Within DFT (PBE), NbTiHfN3 (space group I4mm) (uniaxially strained by +0.5% along [110]) is found to have a N(E) within ~0.2 eV of EF of 0.386 states/eV per atom.

ReLa2O5 (space group P4/n) was studied in r²SCAN+D3(BJ), where its ΘD (elastic) equals 375.9 K.

Within DFT (PBE), hexagonal diamond Si (ε_biax = +1% in the (10-10) plane) is found to have a directionally averaged hole effective mass (harmonic mean) of 0.257 mₑ, a strain energy of 2.592 meV atom⁻¹ and a half-trace of the in-plane stress tensor (compression negative) of 2.013 GPa. In experiments on unstrained Si (phase not stated), the hole mass is 0.16 m_e (lowest hole mass).

Within DFT (PBEsol), BaPbHf2O6 (space group Pmm2) is found to have a compression modulus of 161 GPa.

MgSnTe2 (space group P-6m2) was studied in PBE+D3(BJ), where its calculated density equals 4.298 g/cm³, its average nearest-neighbor distance ⟨dNN⟩ equals 2.824 angstrom, its unit-cell parameter a equals 4.493 angstrom, its unit-cell parameter c equals 17.61 angstrom and its mean distance between the magnesium site and the 3 closest atoms equals 2.682 angstrom.

CdKSb (space group P4/nmm) (+1.5% [110] uniaxial strain, lateral dimensions fixed) was studied in DFT (PBEsol), where its strain energy equals 0.935 meV atom⁻¹ and its uniaxial stress σ (positive in tension) equals 0.637 GPa.

HfMoPt8 (space group P-1) (-2.4% uniaxial strain along [001]) was studied in DFT (PBEsol), where its V/N equals 15.2 A^3/atom.

Within SevenNet-l3i5+D3(BJ) (machine-learned potential), Ge2ZrTiO8 (space group P-42m) is found to have a V/N of 10.4 A^3/atom.

KCuVN2 (space group P-4m2) (-1% biaxial strain in the (001) plane) was studied in DFT (PBEsol), where its calculated E_gap equals 0.00 eV.

Within DFT (PBEsol), CsNaF2 (space group P4/mmm) is found to have a V/N of 21.7 A^3/atom.

ordered In0.6Ga0.4Sb (space group R3m) (ε_biax = +0.75% in the (0001) plane) was studied in DFT (PBEsol), where its unit-cell parameter a equals 4.531 angstrom, its unit-cell parameter c equals 54.95 angstrom, its calculated density equals 5.573 g/cm³, its average nearest-neighbor distance ⟨dNN⟩ equals 2.727 angstrom, its smallest first-neighbour distance of indium equals 2.797 angstrom and its distance from In to its farthest first-shell neighbor equals 2.823 angstrom.

Within RPBE, MgSnCSe (space group R3m) is found to have an E_form of 0.36 eV per atom.

T′-La2CuO4 (space group I4/mmm) (+1.5% uniaxial strain along [100], other dimensions held) was studied in PET-OMAD-S (machine-learned potential), where its strain energy equals 2.660 meV atom⁻¹ and its uniaxial stress σ (positive in tension) equals 3.851 GPa.

NbVC2 (space group P-6) (at the lattice parameters of TaNbC2) was studied in r²SCAN+rVV10, where its N(E) within ~0.4 eV of EF equals 0.597 states/eV per atom.

Within DFT (PBE), a two-dimensional (2D) nanosheet of As2Se3 (uniaxially strained by -0.8% along a shortest lattice vector) is found to have an electron affinity χ of 3.38 eV.

ordered Ta0.5Nb0.5MnRu2 (space group R-3m) was studied in DFT (PBE), where its N(E) within ~0.2 eV of EF equals 0.751 states/eV per atom, its spin polarization near EF equals 71.30 % and its highest spin moment of any atom equals 3.471 μ_B.